DFT results

[HSE06-D3(BJ)//r2SCAN+rVV10] ScF3(100) at its fivefold site, reaction Sc(OiPr)2* + F* + iPrOH(g) → Sc(OiPr)3* + HF(g) at a top Sc atom (originally bonded to 5 F), 1.62 nm² cell (remark: not checked against measurements; a state may be metastable; includes a rearrangement of the surface): energy change on ligand uptake = 0.88 eV
[HSE06-D3(BJ)//r2SCAN+rVV10] fluorinated anatase TiO2(101) at 10.3 F/nm², reaction Ti* + F* + H2(g) → TiH* + HF(g) at a top Ti atom (originally bonded to 4 O and 2 F), surface unit cell of 1.16 nm² (remark: not checked against measurements; a state may be metastable): energy change on ligand uptake = 1.61 eV
[r2SCAN+rVV10] β-ZrF4(100) with one added ZrF4 unit, reaction ZrBr* + F* + HBr(g) → ZrBr2* + HF(g) at the added Zr atom (originally bonded to 6 F), 1.54 nm² cell (remark: not checked against measurements): energy change on ligand uptake = 0.23 eV
[rev-vdW-DF2//r2SCAN+rVV10] m-ZrO2(-111) fluorinated to 18.0 F per nm², reaction Zr(OCH3)2* + F* + Si(CH3)3(OCH3)(g) → Zr(OCH3)3* + SiF(CH3)3(g) at a top Zr atom (originally bonded to 6 F; already out on the surface, 6.4 Å from its lattice site), on a reconstructed surface, cell area 1.33 nm² (remark: not checked against measurements; includes a rearrangement of the surface; the surface has many rebuilt forms, and lower ones may exist; the surface is metastable, as it has a lower form): energy change on ligand uptake = -0.29 eV